{"formula": "Ti3VC2P2", "sg": "P-6m2, hexagonal", "case": "P-6m2 atomic arrangement with 20% mixed pairs", "xc": "DFT-PBEsol", "formation enthalpy [eV per atom]": -1.0}
{"formula": "LaC2", "sg": "Fm-3m", "experimental value": "LaC2 (I4/mmm): formation enthalpy -17 kcal/mol (298 K)", "xc": "r2SCAN-L", "formation enthalpy [eV per atom]": 1.6}
{"formula": "RhCo3Ag3Cu", "sg": "P-4m2, tetragonal", "xc": "PET-OMat-S (machine-learned potential)", "formation enthalpy [eV per atom]": 0.3}
{"formula": "CaZrIrAl", "sg": "F-43m, cubic", "xc": "DFT-HSE06", "formation enthalpy [eV per atom]": -0.6}
{"formula": "LiRhSi2", "sg": "P21/m", "xc": "DFT-r2SCAN", "remark": "doubtful: it includes the strain energy of another functional's geometry", "formation enthalpy [eV per atom]": -0.5}
{"formula": "D1a WNi4", "xc": "DFT (LDA)", "remark": "doubtful: it includes the strain energy of another functional's geometry", "formation enthalpy [eV per atom]": -0.2}
{"formula": "Cu3SiTe4", "sg": "I-42m, tetragonal", "xc": "DFT-PBEsol", "formation enthalpy [eV per atom]": -0.1}
{"formula": "Pb2Se3", "sg": "R-3m, rhombohedral", "xc": "RPA@r2SCAN", "formation enthalpy [eV per atom]": -0.3}
{"formula": "Mo3Se2Te4", "sg": "P3m1, trigonal", "xc": "SCAN", "remark": "doubtful: it includes the strain energy of another functional's geometry", "formation enthalpy [eV per atom]": -0.4}
{"formula": "Ba2OsN2", "sg": "I4/mmm, tetragonal", "xc": "DFT (LDA)", "remark": "doubtful: it includes the strain energy of another functional's geometry", "formation enthalpy [eV per atom]": -0.8}
{"formula": "VSnO4", "sg": "Pmn2_1, orthorhombic", "xc": "DFT (LDA)", "remark": "doubtful: it includes the strain energy of another functional's geometry", "formation enthalpy [eV per atom]": -2.3}
{"formula": "RbPrS2", "sg": "R-3m, rhombohedral", "xc": "DFT-PBEsol", "formation enthalpy [eV per atom]": -1.8}
{"formula": "Mg2GeS4", "sg": "Fd-3m, cubic", "xc": "SevenNet-0 (machine-learned potential)", "formation enthalpy [eV per atom]": -0.9}
{"formula": "Sb3Al5PAs7", "sg": "R3m, rhombohedral", "xc": "DFT-r2SCAN", "formation enthalpy [eV per atom]": -0.3}
{"formula": "InGa3PBi3", "sg": "Pmm2, orthorhombic", "xc": "PET-MAD-S 1.6 (machine-learned potential)", "formation enthalpy [eV per atom]": -0.1}
{"formula": "Ni5AuCu4Bi2", "sg": "Cm, monoclinic", "xc": "DFT-HSE06", "formation enthalpy [eV per atom]": 0.1}
{"formula": "TeSe", "sg": "F-43m, cubic", "xc": "DFT-HSE06", "remark": "doubtful: it includes the strain energy of another functional's geometry", "formation enthalpy [eV per atom]": 0.7}
{"formula": "HfVSi", "sg": "P4/nmm, tetragonal", "xc": "RPA@r2SCAN", "formation enthalpy [eV per atom]": -0.7}
{"formula": "MnCoGe", "sg": "P6_3/mmc, hexagonal", "xc": "DFT-HSE06", "remark": "doubtful: it includes the strain energy of another functional's geometry", "formation enthalpy [eV per atom]": -0.1}
{"formula": "YTiBr6", "sg": "Fm-3m, cubic", "xc": "SevenNet-l3i5 (machine-learned potential)", "formation enthalpy [eV per atom]": -1.5}
{"formula": "eta′-Cu6Sn5", "experimental value": "formation enthalpy -77.4 kJ/mol (η', 298 K)", "xc": "DFT-HSE06", "remark": "doubtful: it includes the strain energy of another functional's geometry", "formation enthalpy [eV per atom]": 0.0}
{"formula": "NiSnPd3Al", "sg": "P-6m2, hexagonal", "xc": "DFT (LDA)", "remark": "doubtful: it includes the strain energy of another functional's geometry", "formation enthalpy [eV per atom]": -0.5}
{"formula": "ThSi2-type YSi2", "sg": "I4_1/amd, tetragonal", "xc": "TM", "formation enthalpy [eV per atom]": -0.7}
{"formula": "K2TeI6", "sg": "R-3", "xc": "optB88-vdW", "formation enthalpy [eV per atom]": -1.2}